r2SCAN+rVV10 predicts that the reaction Co(C5H5)(CO)* → Co(C5H5)* + CO* (further dissociation; following CoCp(CO)2 → Co(C5H5)(CO)* + CO*; the grafted Co is bonded to three Cu of the surface) on bare Cu(111) surface (periodic surface cell, 0.88 nm²) has a Co-C distance at the transition state (a bond that the reaction breaks) of 2.55 Å and a lower bound on the transition state's imaginary frequency of 213 cm-1.